Calculations on Li2GaRhTi2O8 [#19] with r2SCAN yield a K_0 of 139 GPa.
With r2SCAN, we obtain for La2OSeF2 [#176] a K_0 of 81 GPa.
With r2SCAN, we obtain for Rb2PaTaO6 [#194] a K_0 of 132 GPa.
Calculations on Ba2CdAs2 [Ibam] with r2SCAN yield a K_0 of 41 GPa.
Calculations on Ba2Mg2CuP3 [#194] with r²SCAN+rVV10 yield a K_0 of 60 GPa.
Calculations on MgZr3N4 [#139] with r2SCAN yield a K_0 of 242 GPa.
Calculations on TiV3Ni12 [#123] with r2SCAN yield a K_0 of 234 GPa.
With r2SCAN, we obtain for Li2HgSiO4 [#121] a K_0 of 89 GPa.
With r2SCAN, we obtain for Co2HfGe [Fm-3m] a K_0 of 190 GPa.
With r2SCAN, we obtain for Mn5Rh4Au4Sn [Pmmn] a K_0 of 156 GPa.
With r²SCAN+rVV10, we obtain for CuAu-ordered InGaP2 a K_0 of 79 GPa.
Calculations on LiAlSnSiN4 [#14] with r2SCAN yield a K_0 of 159 GPa.
Calculations on LiBe2BO4 [#121] with r2SCAN yield a K_0 of 206 GPa.
Calculations on Ca5Y4Ge10 [#65] with PBEsol yield a K_0 of 63 GPa.
Calculations on Ca3Cd2As2Se2 [#58] with r2SCAN yield a K_0 of 41 GPa.
With r2SCAN, we obtain for half-Heusler TiRuSb [#216] a K_0 of 153 GPa.